With r2SCAN+rVV10, we obtain for Pb2SrAs2 (R-3m) a density of 7.22 g/cm³, an energy above competing phases of -106 meV/atom, a cohesive energy of 3.54 eV/atom and a states at Fermi level of 0.00 per eV per atom.
When ThOSe (P4/nmm) is measured, the density is 9.49 g/cm³ (PbFCl type, X-ray density, X-ray diffraction). With r2SCAN+rVV10, we obtain for ThOSe (P4/nmm) a density of 9.52 g/cm³ and a cohesive energy of 7.27 eV/atom.